Calculated properties

Crystal & Symmetry & Case & Method & Remark & Result \\
\hline
rutile MgF2 & P42/mnm & neutral Mg vacancy, 24-atom cell, F-rich & PBEsol & doubtful: it includes the strain energy of another functional's geometry & energy of formation 2.28 eV \\
Al$_{3}$As$_{2}$Sb & Cm & point defect Be$_{\mathrm{Al}}$ (next to 3 As and 1 Sb), substitution level 1/15 & PBEsol+D3 & doubtful: it includes the strain energy of another functional's geometry & substitution energy E$_{sub}$ 1.12 eV \\
tin lead selenide SnPb$_{3}$Se$_{4}$ & Pm$\bar{3}$m & - & PET-MAD-S 1.6 (machine-learned potential) & - & incompressibility 48 GPa \\
scandium aluminum tantalum oxide ScAlTa$_{2}$O$_{8}$ & Imm2 & point defect F$_{\mathrm{O}}$ (site 1 of 4), substitution level 1/24 & RPBE & - & calculated largest eigenvalue gap in the neighborhood of the Fermi level 2.725 eV; calculated occupied-unoccupied gap 0.000 eV \\